{"formula": "diamond cubic Si", "case": "Mn_Si, charge -2, spin 5/2, about Td symmetry, nucleus: Si with 4 Si at 2.35 to 2.36 Å, 7.71 Å from the atom with the most spin, mean of 12 alike", "xc": "HSE", "atomic spin population (Voronoi partitioning) [electrons]": 0.003, "PAW-sphere p spin population of the atom [electrons]": 0.001}